Calculated properties

normally bonded Si-N pair near the polar-face 4H-SiC/nitrided SiO₂ interface, 0.3 Å into the amorphous SiO2 from interface 1, the Si face, (0001), of 4H-SiC against nitrided SiO2, total charge 0, reaction: Si-N + HF → Si-F + H-N; RPBE (remark: one path at one site in one model; an end point may not be fully relaxed; the path dips below its start; not checked against measurements); ΔE_rxn: 0.44 eV
monoclinic hafnium dioxide, Zr-on-Hf substitution neighboring a Lu-on-Hf substitution (Zr_{Hf}–Lu_{Hf}), charge 0, spin 1/2, about C1 symmetry, nucleus: O with 2 Hf at 2.11 to 2.21 Å and 1 Lu at 2.25 Å, with the most spin; r2SCAN on HSE06 geometries; oxygen-17 quadrupole coupling constant (QCC): -11.1 MHz; site spin magnetisation (Voronoi-cell integration): 0.637 electrons
tetragonal (P4mm) KNbO₃(001) sandwiched between short-circuited Pt(001) electrodes, 16 cation planes thick, ending in NbO2 below and KO above, fcc Pt strained to fit the film, abrupt single-domain model, polarized toward the top interface, reached by spontaneous reversal from the opposite polarity, at the interface that the polarization points away from; r2SCAN+rVV10 (remark: not checked against measurements); 2D density of O(film)···Pt(electrode) close contacts: 12.7 per nm²; shortest O(film)–Pt(electrode) distance: 2.18 Å; ⟨d⟩ of O(film)–Pt(electrode) contacts: 2.18 Å; 2D density of Nb(film)···Pt(electrode) close contacts: 25.4 per nm²; shortest Nb(film)–Pt(electrode) distance: 2.98 Å; ⟨d⟩ of Nb(film)–Pt(electrode) contacts: 2.98 Å
initially clean Si(100)-p(2×2) (asymmetric dimers) with 1.7 HF/nm² added, recoil ejection of SiF from the surface, single trajectory, recoil energy 8.453 eV, whole SiF group kicked along the outward surface normal, 3 Si–Si bonds to the surface, group's Si atom 1.50 Å below the topmost atom, 1.18 nm² cell, 0 K; r2SCAN molecular dynamics; largest displacement of any substrate atom when the SiF fragment breaks free of the surface: 1.35 Å